Task: estimate the r2SCAN result for an O atom (bonded to 3 In; 2.55 Å from the defect) at an O vacancy with one H 2.3 Å away (charge -1; as H on metal; the missing O was bonded to 4 In; the metals nearest to the vacant site are Ga at 1.6 Å, In at 2.2 Å, In at 2.3 Å, In at 2.6 Å and In at 3.7 Å) in a-InGaO (In:Ga = 3:1) (remark: such values missed their lab check; a learned potential made the glass; it may ionize in a larger cell; metals trap two of the electrons, and in HSE06 such forms are almost never as stable as charge +1).
Answer: ¹⁷O quadrupolar coupling constant C_Q 4.82 MHz and electric field gradient asymmetry parameter 0.81

Q: What does LAK on r2SCAN geometries give for an O atom (bonded to 3 In and 1 Ga; 3.75 Å from the defect) at an O vacancy with one H 3.4 Å away (charge -1; as H on metal; the missing O was bonded to 3 In and 1 Ga; the metals nearest to the vacant site are In at 1.5 Å, In at 2.0 Å, Ga at 2.2 Å, In at 3.3 Å and Ga at 3.6 Å) in a-InGaO (In:Ga = 1:1) (remark: such values missed their lab check; a learned potential made the glass; metals trap two of the electrons, and in HSE06 such forms are almost never as stable as charge +1; the sign means little, as η is near 1)?
A: The ¹⁷O quadrupolar coupling constant C_Q is -1.47 MHz.